DFT results

At the transition-state theory on optB88-vdW//r2SCAN+rVV10 level, the reaction O-H* + MoO2Br2 → O-MoO2Br* + HBr on amorphous Ta₂O₅ surface bearing 4.7 OH groups per nm² (1.27 nm² cell, gas at 10 Pa) (remark: r2SCAN+rVV10 missed its lab check on sticking probabilities; a lower path may exist; includes a surface proton's move; one patch of a glass that a learned potential made; the product isn't quite the equation's; the slab has a lower form; with estimated vibrations) shows a log₁₀ of the net reaction rate per surface site (s⁻¹) at 150 °C, side reactions ignored of 4.2, a log₁₀ of the net reaction rate per surface site (s⁻¹) at 250 °C, side reactions ignored of 4.1, a log₁₀ of the net reaction rate per surface site (s⁻¹) at 350 °C, side reactions ignored of 4.1 and a log₁₀ of the net reaction rate per surface site (s⁻¹) at 450 °C, side reactions ignored of 4.0. According to transition-state theory on HSE06-D3(BJ)//r2SCAN+rVV10, the reaction [C6H5N]H* + Mo(NtBu)2(NMe2)2 → [C6H5N]Mo(NtBu)2(NMe2)* + HNMe2 (Mo(NtBu)2(NMe2)2 = bis(tert-butylimido)bis(dimethylamido)molybdenum) at a full inhibitor layer of aniline (bound by aniline + OH* → C6H6N* + H2O; 4.5 per nm²), less one molecule per cell, on amorphous Al₂O₃ surface bearing 7.2 OH groups per nm² (1.11 nm² cell, gas at 10 Pa) (remark: not checked against measurements; crowded by its periodic images; one patch of a glass that a learned potential made; the slab has a lower form; with estimated vibrations) has a log₁₀ of the net reaction rate per surface site (s⁻¹) at 150 °C, side reactions ignored of -28.9, a log₁₀ of the net reaction rate per surface site (s⁻¹) at 250 °C, side reactions ignored of -24.5 and a log₁₀ of the net reaction rate per surface site (s⁻¹) at 350 °C, side reactions ignored of -21.4. According to transition-state theory on optB88-vdW//r2SCAN+rVV10, the reaction O-H* + Ta(NMe2)5 → O-Ta(NMe2)4* + HNMe2 (Ta(NMe2)5 = pentakis(dimethylamido)tantalum) at a full inhibitor layer of bis(dimethylamino)dimethylsilane (bound by SiMe2(NMe2)2 + H* → SiC4H12N* + C2H7N; 0.7 per nm²) on methylated amorphous SiO2 (a model of SiOCH), with 2.8 Si-CH3 and 1.4 OH per nm² (1.45 nm² cell, gas at 10 Pa) (remark: not checked against measurements; from a constrained structure, not a true saddle; one patch of a glass that a learned potential made; the slab may have a lower form; with estimated vibrations) has a log₁₀ of the net reaction rate per surface site (s⁻¹) at 150 °C, side reactions ignored of -2.5, a log₁₀ of the net reaction rate per surface site (s⁻¹) at 250 °C, side reactions ignored of -2.4 and a log₁₀ of the net reaction rate per surface site (s⁻¹) at 350 °C, side reactions ignored of -2.3. At the transition-state theory on r2SCAN+rVV10 level, the reaction C6H6N* + H* → aniline at a full inhibitor layer of aniline (bound by aniline + OH* → C6H6N* + H2O; 3.6 per nm²) on wurtzite CoO(0001) with 5.7 bridging OH per nm² (a model of cobalt's native oxide) (1.40 nm² cell) (remark: this method missed its lab check on layers' densities and losses; a lower path may exist; other bonds change too) shows a log₁₀ of the net reaction rate per surface site (s⁻¹) at 150 °C, side reactions ignored of -4.8, a log₁₀ of the net reaction rate per surface site (s⁻¹) at 250 °C, side reactions ignored of -0.4, a log₁₀ of the net reaction rate per surface site (s⁻¹) at 350 °C, side reactions ignored of 2.5 and a log₁₀ of the net reaction rate per surface site (s⁻¹) at 450 °C, side reactions ignored of 4.6. At the transition-state theory on optB88-vdW//r2SCAN+rVV10 level, the reaction Mo(C6H6)2 → C12H11Mo* + H* (by C-H scission, with the H going to the surface's N) on clean TiN(100) (1.16 nm² cell, gas at 10 Pa) (remark: r2SCAN+rVV10 missed its lab check on sticking probabilities; a structure isn't fully relaxed; the product can fall back, so it assumes a further step that takes 1 s; with estimated vibrations) shows a log₁₀ of the net reaction rate per surface site (s⁻¹) at 150 °C, side reactions ignored of -13.9, a log₁₀ of the net reaction rate per surface site (s⁻¹) at 250 °C, side reactions ignored of -13.8, a log₁₀ of the net reaction rate per surface site (s⁻¹) at 350 °C, side reactions ignored of -13.7 and a log₁₀ of the net reaction rate per surface site (s⁻¹) at 450 °C, side reactions ignored of -13.6. According to transition-state theory on r2SCAN+rVV10, the reaction Mo(NtBu)2(NMe2)2 → Mo(NtBu)2(NMe2)* + NMe2* (Mo(NtBu)2(NMe2)2 = bis(tert-butylimido)bis(dimethylamido)molybdenum) on clean (0001) facet of Ru (1.57 nm² cell, gas at 10 Pa) (remark: this method missed its lab check on sticking probabilities; a higher saddle may lie on the way; the saddle covers only part of the step; the saddle may be that of another motion) has a log₁₀ of the net reaction rate per surface site (s⁻¹) at 150 °C, side reactions ignored of 4.2, a log₁₀ of the net reaction rate per surface site (s⁻¹) at 250 °C, side reactions ignored of 4.1, a log₁₀ of the net reaction rate per surface site (s⁻¹) at 350 °C, side reactions ignored of 4.1 and a log₁₀ of the net reaction rate per surface site (s⁻¹) at 450 °C, side reactions ignored of 4.0. According to transition-state theory on rev-vdW-DF2//r2SCAN+rVV10, the reaction MoO2Cl* + H2 → MoHOCl(OH)* on hydroxylated monoclinic ZrO2(-111), with 4.5 bridging OH per nm², carrying the product of O-H* + MoO2Cl2 → O-MoO2Cl* + HCl (1.33 nm² cell, gas at 10 Pa) (remark: not checked against measurements; the precursor's own reaction is doubtful; the product can fall back, so it assumes a further step that takes 1 s; with estimated vibrations) has a log₁₀ of the net reaction rate per surface site (s⁻¹) at 150 °C, side reactions ignored of -18.8, a log₁₀ of the net reaction rate per surface site (s⁻¹) at 250 °C, side reactions ignored of -17.4, a log₁₀ of the net reaction rate per surface site (s⁻¹) at 350 °C, side reactions ignored of -16.5 and a log₁₀ of the net reaction rate per surface site (s⁻¹) at 450 °C, side reactions ignored of -15.8. At the transition-state theory on rev-vdW-DF2//r2SCAN+rVV10 level, the reaction N-H* + WCl5 → N-WCl4* + HCl at a full inhibitor layer of acetylacetone (enol) (bound by Hacac + NH2* → C5H7O2* + NH3; 3.4 per nm²) on NH₂/NH-terminated amorphous Si₃N₄ (4.3 NH₂/nm², 4.3 NH/nm²) (1.16 nm² cell, gas at 10 Pa) (remark: not checked against measurements; a structure isn't fully relaxed; from a constrained structure, not a true saddle; its edge-sharing tetrahedra may be unusually reactive; one patch of a glass that a learned potential made; other bonds change too; the final products' energy is unknown; the slab has a lower form; with estimated vibrations) shows a log₁₀ of the net reaction rate per surface site (s⁻¹) at 250 °C, side reactions ignored of -30.1, a log₁₀ of the net reaction rate per surface site (s⁻¹) at 400 °C, side reactions ignored of -23.6 and a log₁₀ of the net reaction rate per surface site (s⁻¹) at 550 °C, side reactions ignored of -19.6. At the transition-state theory on r2SCAN+rVV10 level, the reaction Ge2H6 → GeH2(GeH3)* + H* (opening one of the surface's Si-Si bonds) on Si(100)-(2×1), with one H on each dimer atom (1.18 nm² cell, gas at 10 Pa) (remark: this method missed its lab check on sticking probabilities) shows a log₁₀ of the net reaction rate per surface site (s⁻¹) at 150 °C, side reactions ignored of -21.9, a log₁₀ of the net reaction rate per surface site (s⁻¹) at 250 °C, side reactions ignored of -17.6, a log₁₀ of the net reaction rate per surface site (s⁻¹) at 350 °C, side reactions ignored of -14.6 and a log₁₀ of the net reaction rate per surface site (s⁻¹) at 450 °C, side reactions ignored of -12.4. At the transition-state theory on rev-vdW-DF2//r2SCAN+rVV10 level, the reaction [C2H3O2]* + Hf(MeCp)2Me(OMe) → Me* + [C2H3O2]Hf(MeCp)2(OMe)* (Hf(MeCp)2Me(OMe) = methoxo(methyl)bis(methylcyclopentadienyl)hafnium) at a full inhibitor layer of acetic acid (bound by AcOH → C2H3O2* + ½ H2; 7.4 per nm²) on clean (110) facet of W (1.48 nm² cell, gas at 10 Pa) (remark: not checked against measurements; from a constrained structure, not a true saddle; its electronic state is in doubt; the final products' energy is unknown; with estimated vibrations) shows a log₁₀ of the net reaction rate per surface site (s⁻¹) at 150 °C, side reactions ignored of -83.7, a log₁₀ of the net reaction rate per surface site (s⁻¹) at 250 °C, side reactions ignored of -68.7 and a log₁₀ of the net reaction rate per surface site (s⁻¹) at 350 °C, side reactions ignored of -58.5. At the transition-state theory on rev-vdW-DF2//r2SCAN+rVV10 level, the reaction [C8H17S]* + HfCp(NMe2)3 → NMe2* + [C8H17S]Hf(C5H5)(NMe2)2 (HfCp(NMe2)3 = (cyclopentadienyl)tris(dimethylamido)hafnium) at a full inhibitor layer of 1-octanethiol (bound by OctSH → C8H17S* + ½ H2; 6.1 per nm²) on bare Cu(111) (1.48 nm² cell, gas at 10 Pa) (remark: not checked against measurements; a surface atom is drawn up, over an unknown barrier; an inhibitor lifts off the surface, over an unknown barrier; from a constrained structure, not a true saddle; the final products' energy is unknown; with estimated vibrations) shows a log₁₀ of the net reaction rate per surface site (s⁻¹) at 150 °C, side reactions ignored of -51.8, a log₁₀ of the net reaction rate per surface site (s⁻¹) at 250 °C, side reactions ignored of -42.4 and a log₁₀ of the net reaction rate per surface site (s⁻¹) at 350 °C, side reactions ignored of -36.0. At the transition-state theory on optB88-vdW//r2SCAN+rVV10 level, the reaction MoO2Cl2 → MoO2Cl* + Cl* at a full inhibitor layer of butanethiol (bound by BuSH + OH* → C4H9S* + H2O; 3.3 per nm²), less one molecule per cell, on amorphous HfO₂ surface bearing 6.7 OH groups per nm² (1.19 nm² cell, gas at 10 Pa) (remark: not checked against measurements; from a constrained structure, not a true saddle; in the adsorbed product the ligand only bridges to the surface; one patch of a glass that a learned potential made; the product can fall back, so it assumes a further step that takes 1 s; with estimated vibrations) shows a log₁₀ of the net reaction rate per surface site (s⁻¹) at 250 °C, side reactions ignored of -2.6, a log₁₀ of the net reaction rate per surface site (s⁻¹) at 400 °C, side reactions ignored of -5.1 and a log₁₀ of the net reaction rate per surface site (s⁻¹) at 550 °C, side reactions ignored of -6.6.